DFT results

We ran MACE-MPA-0 (machine-learned potential) on rhombohedral Hf2OSe (space group R3m, no. 160) and found that its G_Hill is 50.75 GPa, its Young's modulus E in the Hill approximation is 138.0 GPa, its elastic stiffness constant C11 is 271.2 GPa, its elastic stiffness constant C12 is 124.7 GPa, its elastic stiffness constant C13 is 138.6 GPa and its elastic stiffness constant C33 is 168.3 GPa.

We ran GGA-PBEsol on tetragonal YCu3P (space group I4mm, no. 107) and found that its room-temperature resistivity is 14 μΩ·cm.